First-principles data

GaMe3 adsorbed on bare cubic TaN(100), distorted, molecularly adsorbed at 0.65 per nm² by r2SCAN+rVV10 (remark: the thin slab distorts; the surface is metastable, as it has a lower form) -> shortest bond from adsorbate C to surface Ta 2.61 Å, shortest bond from adsorbate H to surface Ta 2.24 Å, shortest bond from adsorbate Ga to surface N 2.03 Å, largest change in Ga-C bond length on adsorption 0.081 Å, largest change in C-H bond length on adsorption 0.013 Å
CO(ads) on clean Ta(110), molecularly adsorbed at 0.81 per nm² by vdW-DF2 -> shortest bond from adsorbate C to surface Ta 2.06 Å